DFT results

DFT-r2SCAN run on K2Se5 (No. 12), (010) facet, 12.4 Å slab finished: calculated Eg = 1.0 eV
DFT-r2SCAN run on IrIn2 (I4/mcm), (101) surface, 6.4 Å film finished: surface energy = 0.8 J/m²
r2SCAN+SOC run on ZnRb2AsH (No. 11), (010) facet, 8.4 Å slab finished: electron affinity χ = 1.1 eV
DFT-r2SCAN run on Zr3CuN (Cmcm) finished: mean atomic volume = 17 A^3/atom
DFT (LDA) run on Ga2V2Nb, (001)-oriented film, t_film ≈ 10 Å, surface ∥ parent {110}_tet, W replacing the outermost V finished: average DOS within approximately ±0.2 eV of the Fermi level = 0.964 states/eV per atom
DFT (LDA) run on Mo2NbTi (No. 216), neutral Ti-on-Mo antisite (next to 4 Mo and 4 Ti), supercell size: 32 atoms finished: average DOS within approximately ±0.4 eV of the Fermi level = 1.191 states/eV per atom
BEEF-vdW run on ordered In0.8Ga0.2As (No. 119), (100) facet, 8.5 Å slab finished: electron affinity χ = 4.3 eV
DFT-PBEsol run on Sr2NiSi3 (Pmm2), neutral Si-on-Ni antisite, 24-atom cell, from the pure elements finished: formation enthalpy = 0.4 eV
DFT (LDA) run on Cu4PdMn (No. 216), Mg incorporated on the Mn sublattice, 1 out of 4 finished: average DOS within approximately ±0.4 eV of the Fermi level = 0.473 states/eV per atom, spin polarization near EF = -17.35 %, net magnetic moment of the simulation cell (spin only) = 12.36 μ_B, maximum spin magnetic moment on a single atom = 3.735 μ_B
M06-SX run on Al4CO4 (Cmc21), Pt substituting for Al (site 1 of 3), 1 in 24 (remark: doubtful) finished: calculated maximum bandgap in the neighbourhood of the Fermi energy = 1.962 eV
TASK run on NiSiP2 (No. 156), (11-20) facet, 8.6 Å slab finished: average DOS within approximately ±0.2 eV of the Fermi level = 0.357 states/eV per atom
DFT-HSE06 run on Ag3Cu2 (P4mm), (110) surface, 6.1 Å film (remark: doubtful) finished: work function = 4.3 eV
PBEsol+DMFT run on ordered W0.5Mo0.5S2 (No. 35), nanosheet, 2-layer-thick film finished: largest lasting magnetic moment of any d shell in the paramagnetic regime = 0.020 μ_B, max. d-shell μ_inst = 1.720 μ_B
MACE-MPA-0+D3(BJ) (machine-learned potential) run on orthorhombic TaLaO4, H incorporated on the O sublattice (site 3 of 4), 1 out of 16 finished: substitution energy E_sub = 4.7 eV
DFT-PBEsol run on MgCoCrS4 (Imma), V substituting for Cr, 1 in 4 finished: substitution energy E_sub = -0.2 eV
DFT-PBEsol run on GaRhY (No. 62) finished: enthalpy of formation = -0.9 eV/atom
DFT-r2SCAN run on hexagonal diamond Si, substitutional Mn dopant, 1 out of 72 finished: calculated ε(lowest unoccupied) − ε(highest occupied) = 0.000 eV
DFT (LDA) run on CuNb2CS2 (No. 156), (11-20) facet, 5.0 Å slab finished: work function = 4.8 eV
DFT-PBEsol run on YCa3 (No. 129), (100) facet, 9.4 Å slab finished: work function = 2.8 eV
DFT-PBEsol run on Al2InC (No. 194), (10-10) facet, 10.8 Å slab finished: surface energy = 1.4 J/m²
DFT-PBEsol run on ordered Mg0.5Cd0.5Te (No. 26), (110) facet, 7.9 Å slab finished: surface energy = 0.3 J/m²
PBEsol+DMFT run on CrKS2 (No. 164) finished: largest lasting magnetic moment of any d shell in the paramagnetic regime = 3.142 μ_B, max. d-shell μ_inst = 3.343 μ_B
DFT-r2SCAN run on Ta2O5 (No. 59), Pt incorporated on the Ta sublattice, 12.5% Pt-doped (remark: doubtful: the moment doesn't fit the electron count, so bands are partly filled on this k-mesh) finished: net magnetic moment of the simulation cell (spin only) = 0.875 μ_B, maximum spin magnetic moment on a single atom = 0.261 μ_B
MS-B86bl run on Ni3W (No. 194) (remark: doubtful: it includes the strain energy of another functional's geometry) finished: enthalpy of formation = 0.0 eV/atom